crystal & space group & functional & volume per atom [Å³ per atom] \\
\hline
KCaYF₆ & No. 174 & DFT (PBEsol) & 13.0 \\
Mo2Al & P-3m1 & r2SCAN meta-GGA & 15.3 \\